Calculated properties

hafnium aluminum silicide Hf₂AlSi₂ (space group Immm) / HSE06 / theoretical band-gap energy: 0.00 eV
3R-silver aluminum oxide, -0.75% (10-10) biaxial strain / r2SCAN / theoretical lowest direct band-gap energy E_dir: 3.304 eV